Computed values

| Formula | Symmetry | Case | Method | Remark | Formation energy for EF in the middle of the band gap [eV] |
|---|---|---|---|---|---|
| ZnBeSi2As4 | I-4 | Be vacancy defect (VBe), at the allowed chemical potentials that minimize its formation energy | r2SCAN with HSE06 band edges | - | 1.06 |
| K2GeAs2 | Ibam | As-site Si (SiAs), at the allowed chemical potentials that minimize its formation energy | r2SCAN+rVV10 with HSE06 band edges | further charges may be stable | 1.40 |